DFT results

At the RPBE on r2SCAN geometries level, Be solute in Ir (Fm-3m) (remark: the same calculation in r2SCAN missed its lab check on differences between solutes) shows an equilibrium activation energy of diffusion by vacancies, from its most stable site of 3.19 eV.

According to r2SCAN, dissolved Ga in Ta (Im-3m) (remark: this method missed its lab check on differences between solutes) has an equilibrium activation energy of diffusion by vacancies, from its most stable site of 3.67 eV.